Simulation summary

According to r2SCAN, the V-Ni-Ru compound V2NiRu (P4/mmm, tetragonal) has a plasma frequency ω_p of 4.36 eV, a v_F,rms of 3.15 ×10⁵ m/s, an electrical resistivity times electron MFP of 9.08 ×10⁻¹⁶ Ω m², an ω_p,min of 3.85 eV, a largest principal value of ω_p of 5.25 eV and a figure of merit ρλ along the optimal transport axis of 6.66 ×10⁻¹⁶ Ω m².